Calculated properties

Q: What does vdW-DF-cx give for FeRh2In3 (P4/mmm) (remark: not the ground state)?
A: The net magnetic moment is 0.38 μB per atom.

Task: estimate the GGA-PBEsol result for CoNiZnO4 (Imma).
Answer: net magnetic moment 0.14 μB per atom

Q: What does GGA-PBEsol give for Fe6IrPtAl8 (I4/mmm) (remark: doubtful)?
A: The net magnetic moment is 0.19 μB per atom.

Task: estimate the r2SCAN meta-GGA result for FeSi (P21/c).
Answer: net magnetic moment 0.48 μB per atom
Experimentally, FeSi (phase not stated) has a saturation moment per atom of 0.1 μB (5 K, disordered alloy, per Fe atom, magnetisation measurements).

Task: estimate the HSE06 hybrid DFT result for HfVW2O10 (Cm).
Answer: net magnetic moment 0.07 μB per atom

Task: estimate the r2SCANh result for β-CoB4O7 (AFM stacking of FM (001) layers).
Answer: net magnetic moment 0.00 μB per atom

Task: estimate the SCAN result for LaCoZn3 (Pm-3m) (at 10 GPa).
Answer: net magnetic moment 0.16 μB per atom

Task: estimate the DFT-LDA result for Fe (Fm-3m) (uniaxial strain ε = +1% along [111]) (remark: doubtful).
Answer: net magnetic moment 0.28 μB per atom
In experiments on unstrained Fe (Im-3m), the saturation moment per atom is 2.216 μB (extrapolated to 0 K).

Q: What does r2SCAN meta-GGA give for Pb2CoTeO6 (R-3)?
A: The net magnetic moment is 0.30 μB per atom.

Q: What does r2SCAN meta-GGA give for perovskite FeTiO3 (Pnma) (remark: not the ground state)?
A: The net magnetic moment is 0.80 μB per atom.

Q: What does BLYP give for Heusler TaCo2Al (-1% equibiaxial strain in (001)) (remark: doubtful: the smearing may have much effect on the result)?
A: The net magnetic moment is 0.50 μB per atom.
Measurements on unstrained TaCo2Al (L2_1, Fm-3m) find a saturation moment per atom of 0.375 μB.

Q: What does DFT-LDA give for Cu5Co7 (P3m1) (using the Rh5Co7 cell parameters)?
A: The net magnetic moment is 0.93 μB per atom.